Computed values

| Compound | Symmetry | Case | Method | Result |
|---|---|---|---|---|
| alpha-GaN | - | manganese on the gallium site, charge +2, spin 1, about C3v symmetry, nucleus: Ga with 4 N at 1.94 to 1.96 Å, 5.53 Å from the atom with the most spin, mean of 3 alike | PBEsol on HSE06 geometries | nuclear quadrupole coupling constant (NQCC) of gallium-69 5.64 MHz; ∫(ρ↑ − ρ↓) dV over the atom's Voronoi cell 0.001 electrons |
| β-Ga<sub>2</sub>O<sub>3</sub> | #12 | manganese on the gallium site, charge +1, spin 3/2, on the Ga site with 6 O at a mean 2.00 Å, about Cs symmetry, nucleus: Ga with 4 O at 1.82 to 1.89 Å, 3.31 Å from the atom with the most spin | PBEsol on HSE06 geometries | nuclear quadrupole coupling constant (NQCC) of gallium-69 16.4 MHz; ∫(ρ↑ − ρ↓) dV over the atom's Voronoi cell 0.004 electrons |
| InGaZnO4 | P2/m | Li on Zn's site, Ga and Zn ordered in rows, charge +1, spin 1, about C1 symmetry, nucleus: Ga with 4 O at 1.84 to 1.87 Å, 2.66 Å from the atom with the most spin | HSE06 | nuclear quadrupole coupling constant (NQCC) of gallium-69 8.27 MHz; asymmetry of the EFG tensor 0.33; ∫(ρ↑ − ρ↓) dV over the atom's Voronoi cell -0.004 electrons; s-orbital spin population in the atom's PAW sphere -0.002 electrons; PAW-sphere p spin population of the atom -0.004 electrons; d-orbital spin population in the atom's PAW sphere 0.001 electrons |
| low quartz (SiO<sub>2</sub>) | - | gallium on the silicon site paired with nitrogen on the oxygen site, charge 0, spin 1, about C1 symmetry, nucleus: Ga with 3 O at 1.76 to 1.77 Å and 1 N at 2.00 Å, part of the defect, 2.0 Å from the atom with the most spin | HSE06 | nuclear quadrupole coupling constant (NQCC) of gallium-69 52.4 MHz; asymmetry of the EFG tensor 0.16; ∫(ρ↑ − ρ↓) dV over the atom's Voronoi cell -0.001 electrons; s-orbital spin population in the atom's PAW sphere -0.006 electrons; PAW-sphere p spin population of the atom -0.011 electrons; d-orbital spin population in the atom's PAW sphere 0.008 electrons |